Within transition-state theory on RPBE//r²SCAN+rVV10, the reaction O-H* + O-SiPh(OMe)2* → (O)2SiPh(OMe)* + MeOH (later ligand exchange; following O-H* + SiPh(OMe)3 → O-SiPh(OMe)2* + MeOH; the grafted Si is bonded to one O of the surface) on a-SiO2 with 4.1 OH/nm² (1.45 nm² cell) (remark: r2SCAN+rVV10 missed its lab check on barriers; a lower path may exist; may be largely strain; one patch of a glass that a learned potential made) is found to have a base-10 logarithm of the barrier-crossing rate constant in s⁻¹ at 100 °C of -11.3, a base-10 logarithm of the barrier-crossing rate constant in s⁻¹ at 200 °C of -6.4, a base-10 logarithm of the barrier-crossing rate constant in s⁻¹ at 300 °C of -3.1 and a base-10 logarithm of the barrier-crossing rate constant in s⁻¹ at 400 °C of -0.9.

A N substitutional on C (NC) in 4H-silicon carbide in P6_3mc (4H polytype, hexagonal (h) C site, charge +1, no free-carrier scattering, 1e20 defects/cm³, averaged over directions) was studied in r²SCAN + T-matrix and Boltzmann transport (remark: this method missed its lab check on dopants that give free carriers; the defect's scattering is probably a little low), where its phonon thermal conductivity at room temperature with defect-induced force-constant changes but no mass difference equals 413 W/mK.

one Sn atom on free-standing monolayer h-BN with a 21.8° tilt boundary of pentagons and heptagons, with B-B bonds (where it lands from above) was studied in r²SCAN+rVV10, where its Bader charge of Sn equals 0.50 e, its Hirshfeld atomic spin moment, Sn equals 0.00 μB, its N↑ − N↓ equals 0 μB, its shortest tin–nitrogen distance equals 2.45 Å and its shortest tin–boron distance equals 2.55 Å.

Within LDA on r²SCAN+rVV10 geometries, a t-ZrO2 (101) slab in vacuum (P42/nmc, 6 cation layers) (indexed on a 3.6 × 3.6 × 5.2 Å cell, bare, doped with 1 Al for Zr and 1 interstitial H per 45 Å² cell, dopants in the second cation layer) (remark: the same calculation in r2SCAN+rVV10 missed its lab check; the doped film is only metastable with the dopants in the middle) is found to have a dopant site energy relative to the mid-film position (negative = more stable) of -0.369 eV per Al.

Within HSE06-D3(BJ)//r²SCAN+rVV10, the reaction O-Ti(OiPr)3* + H2O → O-Ti(OH)(OiPr)2* + iPrOH (co-reactant's ligand exchange; following O-H* + Ti(OiPr)4 → O-Ti(OiPr)3* + iPrOH; the grafted Ti is bonded to one O and one OH of the surface) on a-InGaZnO4 with 6.9 OH/nm² (1.16 nm² cell) (remark: r2SCAN+rVV10 missed its lab check on barriers; one patch of a glass that a learned potential made) is found to have an Ea (relative to the adsorbed state) of 0.98 eV, a transition-state energy relative to the separated reactants of 0.02 eV, a barrier for the back reaction of the adsorbed products of 0.51 eV and an energetic span δE, max(Ej − Ei) with state j after state i, desorption included of 1.06 eV.

Within HSE06 on r²SCAN+rVV10 geometries, monoclinic P21/c HfO2 with uncompensated V_O on 1.56% of the O sites (clamped to the polar phase's (111) plane at +2% biaxial strain, in its own lowest orientation, Hf32O63 cell) (remark: not checked against measurements) is found to have a highest occupied electronic level measured from that of the polar Pca2_1 film, with energies lined up at the anions of -0.15 eV and a conduction band minimum relative to that of the polar Pca21 film (aligned at the anions) of -0.01 eV.

the nonpolar orthorhombic Pbcn polymorph of Hf0.5Zr0.5O2 at an Ge cation fraction of 3.12% (stress-free, one quasi-random Zr16Hf15GeO64 cell) was studied in r²SCAN+rVV10, where its volume/cation equals 36.27 Å³.

Within r²SCAN+rVV10, AsH3 adsorbed on amorphous Al2O3 with 7.2 OH per nm² (1.11 nm² cell) (remark: one patch of a glass that a learned potential made; the slab has a lower form) is found to have a change in surface dipole moment per simulation cell upon adsorption (positive when its positive end faces outward) of -0.02 e Å, a zero-point correction to the adsorption energy, ΔE_ZPE of 0.05 eV and an entropy of adsorption in the harmonic approximation at 250 °C and 1 bar of -130 J/(mol K).

Within ωB97M-V//ωB97X-D3(BJ), gaseous Ir(acac)2⁻ (anion of: bis(acetylacetonato)iridium) is found to have a spin multiplicity of the ground state of 1.

Within ωB97M-V//PBE0-D3(BJ), the gas-phase reaction Ru(cod)(CO)3 → Ru(cod)(CO)2 + CO (cod: 1,5-cyclooctadiene) (remark: this method missed its lab check) is found to have a molar reaction enthalpy at 298 K of 135.1 kJ mol⁻¹.

F trapped at a vacancy in molybdenum in Im-3m (F next to 5 Mo) was studied in DFT (r2SCAN) (remark: not checked against measurements), where its interstitial F–vacancy binding energy without zero-point correction (positive = attractive) equals 3.47 eV and its binding energy Eb between the vacancy and the F interstitial (zero-point vibrations included, positive if binding is favourable) equals 3.51 eV.

Within LDA on r²SCAN+rVV10 geometries, Fe in place of Ti at the 180° domain wall on (100) in tetragonal PbTiO3 (with a and b clamped to SrTiO3, charge -1, defect at (0.5, 0.5, 0.5) of the non-polar parent's cell, one defect per 65 Å² of wall, wall moving held flat) (remark: not checked against measurements; uncorrected for its images' field, which can attract the wall; may not be converged with the cell's length) is found to have a ΔE‡ of the domain-wall step through the defect, easier direction of 0.288 eV, a barrier to the wall stepping through the defect in the less favourable direction of 0.290 eV, a highest overall energy barrier for domain-wall motion past the defect in the easier direction of 0.414 eV and an overall DW propagation barrier across the defect site (harder direction) of 0.416 eV.

Within DFT (r2SCAN), an O atom (bonded to 2 Si at 1.64 to 1.72 Å and 1 W at 2.46 Å; 2.5 Å into the amorphous SiO2 from the electrode's outer plane) in a stack of amorphous SiO2 film with W(110) top and bottom electrodes and 1.8 × 10¹⁴ cm⁻² of extra oxygen (remark: one small model of the interface; the stack has a lower, rebuilt form) is found to have a Bader charge on O in the ground state of -1.67 e and a number of electrons gained by the core-ionized atom in bands within ~1 eV of EF of -0.03.

Within r²SCAN+rVV10, Hf(NEtMe)4 adsorbed on Si(111), with one CH3 on each top Si atom (coverage 0.65 per nm², intact) is found to have a minimum nonbonded H(ads)···H(surf) distance of 2.25 Å, a maximum change in Hf–N bond length upon adsorption of -0.011 Å and a maximum change in C–H bond length upon adsorption of 0.010 Å.

Within DFT (r2SCAN), an O atom (bonded to 2 In and 2 Zn; 2.70 Å from the defect) (the higher in coupling of 2 such) at an O vacancy holding one H (charge -1; as H on metal; the missing O was bonded to 3 In and 1 Zn; nearest metals In at 1.7 Å, In at 2.3 Å, In at 2.5 Å, In at 2.5 Å and Zn at 3.5 Å) in a-InZnO (In:Zn = 1:1) (remark: such values missed their lab check; a learned potential made the glass; it may ionize in a larger cell; metals trap two of the electrons, and in HSE06 such forms are almost never as stable as charge +1) is found to have a ¹⁷O NMR quadrupolar coupling parameter C_Q of -1.66 MHz and an asymmetry parameter η of the electric field gradient tensor of 0.58.

the exchange reaction HF + [VOF3(OH)(H2O)]⁻ ⇌ H2O + [VOF4(H2O)]⁻ in aq. solution was studied in PBE0-D3(BJ)/SMD//B3LYP-D4 with 12 explicit outer waters (remark: not checked against measurements, and ωB97M-V/SMD's mean absolute error on binding constants is 1.8 log units), where its log Keq at 25 °C equals 3.5.

NO on Rh(111) (1.01 nm² cell) was studied in RPBE//rev-vdW-DF2 (remark: lies above a mixture of thinner and denser layers in rev-vdW-DF2), where its ΔE_ads per adsorbate (mean, 13.9 nm^-2, negative = exothermic) equals -1.21 eV.

Within PBE0-D3(BJ), the gas-phase reaction GeMe3(CF3) → GeMe3 + CF3 is found to have a bond dissociation enthalpy (BDE) at 298 K of 326.1 kJ mol⁻¹ and a reaction entropy at 298 K and 1 bar of 183 J/(mol K).

the reaction CH* → C* + H* on Ir(111) precovered with 7.8 CH per nm² (1.03 nm² cell) was studied in optB88-vdW//rev-vdW-DF2 (remark: the same calculation in rev-vdW-DF2 missed its lab check on clean surfaces' barriers), where its activation energy (Ea) relative to the adsorbed reactant state equals 1.36 eV, its reverse barrier referenced to the products adsorbed separately equals 0.46 eV and its transition-state energy relative to that on the clean surface, both referenced to the gas phase equals 0.85 eV.

Within DFT (r2SCAN), self-trapped holes (a peroxide at charge +2) in amorphous In-Zn oxide (In:Zn = 2:1) (on atoms within a few Å of an O site at the top of the valence band, originally bonded to Zn at 1.88 Å, Zn at 1.90 Å, In at 2.05 Å) (remark: a learned potential made the glass; not checked against measurements, and a related check on crystals missed; a single hole may be bound too weakly; one site in one model; includes a lasting rearrangement of the glass; a lower form of another sort isn't counted; the holes would rather be in the valence band) is found to have an effective correlation energy U_eff of -0.61 eV.

zinc blende AlN with Ca on 12.5% of the cation sites and Hf on 12.5% of the cation sites (stress-free, one quasi-random Al36Ca6Hf6N48 cell) was studied in HSE06 on r²SCAN+rVV10 geometries (remark: this method missed its lab check), where its computed energy band gap (counting any defect levels) equals 2.90 eV.

Within ωB97M-V//r²SCAN+rVV10, O3 adsorbed on the clean m-HfO2(001) surface (coverage 0.95 per nm², reacted: split into O2 (on Hf) and O (on Hf and O), 1 O-O bond opened) (remark: the surface is metastable, as it has a lower form; other products may be lower) is found to have a reactive adsorption energy relative to the gas-phase molecule (negative = exothermic) of -1.43 eV.

Within B2GP-PLYP-D3(BJ)//ωB97X-D3(BJ), gaseous PtOBr⁻ (triplet, anion of: bromooxoplatinum) (remark: the singlet is spin-contaminated, so the true gap is probably about twice this) is found to have a ΔE_elec(singlet − triplet) of 0.29 eV.

gaseous Me-amd⁻ (singlet, anion of: the neutral radical of the N,N'-dimethylacetamidinato ligand) was studied in ωB97X-D3(BJ), where its ZPVE equals 3.479 eV.

the aqueous cleavage of the Si-O bond of Si(OSi(OH)3)2(OH)-OSi(OH)3 (a cluster model of SiO2) by acid hydrolysis with H3O⁺ (3 further explicit waters, etchant at 1 mol/L, associative path) was studied in LC-ωPBE-D3(BJ)/SMD//B3LYP-D4 (remark: this method missed its lab check; probably too high, as the hydronium must stay beside the bond), where its overall free-energy barrier ΔG‡ (25 °C, largest climb from the reactants or any earlier minimum) equals 97.6 kJ mol⁻¹ and its log10(k_Eyring/s⁻¹) per bond at 25 °C with 1 mol/L etchant equals -4.3.

gaseous InMe2(NiPr2) (name: (diisopropylamido)dimethylindium) was studied in binary-encounter-Bethe (BEB) theory on Hartree-Fock orbitals with an ωB97M-V threshold (remark: not checked against measurements), where its total electron-impact ionization cross section at 50 eV equals 26.7 Å², its total electron-impact ionization cross section at 70 eV equals 28.4 Å², its total electron-impact ionization cross section at 100 eV equals 27.8 Å², its total electron-impact ionization cross section at 200 eV equals 22.2 Å², its total electron-impact ionization cross section at 500 eV equals 13.1 Å² and its total electron-impact ionization cross section at 1000 eV equals 8.01 Å².

A C atom (in C4H4; bonded to H and 2 C, and to W of the surface) of reacted thiophene (split into C4H4 (on W) and S (on W)) on clean W(110) (coverage 0.88 per nm²) was studied in RPBE ΔSCF on r²SCAN+rVV10 geometries (remark: its lab check passed, but had no case like this; other products may be lower), where its C 1s binding energy (referenced to the Fermi level, calibrated to one measured line) equals 284.06 eV.

Within DFT (r2SCAN), H_i defect in amorphous In-Ga-Zn oxide, cation ratio In:Ga:Zn = 2:1:3 (162-atom sample no. 3, Fermi level at the conduction band minimum, against ½H2) (remark: a learned potential made the glass; the activation energy is too high, to judge by measurements) is found to have a sum of the lowest formation energy and the long-range migration barrier, charge +1 of 0.02 eV.

*SiHN(C(CH3)(NCH3))(CH3) → *SiN(C(CH3)(NCH3))(CH3) + *H over Ru(0001) was studied in r²SCAN+rVV10//rev-vdW-DF2 (remark: the same calculation in rev-vdW-DF2 missed its lab check), where its activation energy (Ea) relative to the adsorbed reactant state equals 0.26 eV.

Within RPBE, the Σ5 (001) twist grain boundary in fcc Cu (remark: not checked against measurements) is found to have a work of separation of 1.84 J m-2.

Mo on Li's site in ferroelectric LiTaO3 in R3c (with the pure elements as reservoirs) was studied in hybrid DFT (HSE06) (remark: a hybrid suits this metal reservoir poorly; not checked against measurements), where its defect formation energy at mid-gap equals 0.76 eV, its most stable charge state with the Fermi level at midgap equals 3 e, its formation energy (charge +4, Fermi level at VBM) equals -10.20 eV, its formation energy (charge +3, Fermi level at VBM) equals -7.47 eV, its formation energy (charge +2, Fermi level at VBM) equals -4.38 eV and its formation energy (charge +1, Fermi level at VBM) equals -0.05 eV.

Within r²SCAN+rVV10, a Hf atom (bonded to 3 N and 5 C) of intact adsorbed HfCp(NMe2)3 on bare CoSi2(111), ending in a Si-Co-Si trilayer (coverage 0.91 per nm²) is found to have a distance from Hf to its nearest bonded N neighbour of 2.31 Å, a longest Hf-N bond distance of 2.33 Å, a distance from Hf to its nearest bonded C neighbour of 2.63 Å, a longest Hf-C bond distance of 2.71 Å and a z − z(top heavy atom of the adsorbate-free surface) of 2.2 Å.